Simulation summary

orthorhombic FePdPtNi [Pmmm] was studied in GGA-PBE, where its net magnetization equals 1.16 μB per atom. Within PBE+D3(BJ), trigonal WMoS3Se [P3m1] (-0.5% (0001) biaxial strain) is found to have a calculated E_gap of 0.73 eV. Within GGA-PBE, orthorhombic Sc2InAlN4 [Cmmm] (uniaxial strain ∥ [100]: +1%) is found to have a lattice parameter a of 6.392 angstrom, a lattice parameter b of 8.962 angstrom, a c-axis lattice parameter of 3.141 angstrom, a ρ of 5.310 g/cm3, an avg. NN distance rNN of 2.187 angstrom and a smallest first-neighbour distance of indium of 2.313 angstrom. RuNi [R-3m] was studied in GGA-PBEsol, where its atomic volume equals 12.0 Å3/atom. Within GGA-PBEsol, tetragonal scandium orthoniobate (ScNbO4) [P-4m2] (P = 3 GPa) is found to have an atomic volume of 10.3 Å3/atom. monoclinic Fe7PbO12 [C2/m] was studied in r²SCAN, where its net magnetization equals 0.30 μB per atom. Within rev-vdW-DF2, orthorhombic Al3B3N5As [Amm2] is found to have a calculated E_gap of 0.00 eV. Within r²SCAN, CdSO4 [Cmcm] is found to have a formation energy per atom of -1.56 eV per atom. As measured, CdSO4 (Pmn21) has a formation enthalpy of -926.17 kJ/mol (298 K).